Calculated properties

H loss from adsorbed CH3CH2OH to give CH3CH2O* and H* on Rh(111) after preadsorption of 1.9 C5H5 per nm², surface cell area 1.57 nm² by rev-vdW-DF2 (remark: this method missed its lab check on clean surfaces' barriers; any barrier to entering the layer is left out) => transition-state energy relative to the gas-phase reactant 0.00 eV
the reaction (CH3)2NNH2* → N(CH3)2* + NH2* on Ru(0001) precovered with 2.9 PF3 per nm², 1.02 nm² cell by rev-vdW-DF2 (remark: this method missed its lab check on clean surfaces' barriers; any barrier to entering the layer is left out) => transition-state energy relative to the gas-phase reactant -1.67 eV
IrH(CO)4(ads) → Ir(CO)4(ads) + H(ads) on Ir(111) at a NH precoverage of 5.8 nm⁻², surface cell area 1.03 nm² by RPBE//rev-vdW-DF2 (remark: the layer rearranges into a higher form than its reference, and a lower one may exist) => transition-state energy relative to the gas-phase reactant -0.60 eV
dissociation step *(CH3)2NNH2 → *N(CH3)2 + *NH2 on I/Mo(110) with 5.3 I atoms per nm² already on the surface, surface cell area 1.12 nm² by RPBE//rev-vdW-DF2 (remark: the barrier may be too high, as the path starts above the reactants' lowest state; the layer rearranges into a higher form than its reference, and a lower one may exist; any barrier to entering the layer is left out) => transition-state energy relative to the gas-phase reactant 1.47 eV